orthorhombic LiNaF2 (space group Pnma) was studied in r2SCAN, where its bulk modulus B0 equals 57 GPa.

monoclinic La9O20 (space group C2/m) was studied in r2SCAN, where its largest atom-resolved magnetic moment equals 0.30 μ_B, its saturation magnetization equals 0.00 T and its energetic preference for ferromagnetism over the lowest-lying alternative ordering equals -1 meV per magnetic atom.

TcIn15Al16Sb31Te (space group Cm) was studied in r2SCAN+rVV10 (remark: the magnetic order is undecided), where its magnetic moment per atom equals 0.02 Bohr magnetons per atom.

Within r2SCAN, Rb6Al3H4F11 (space group P4/mmm) is found to have a cell volume per atom of 18.0 Å3/atom.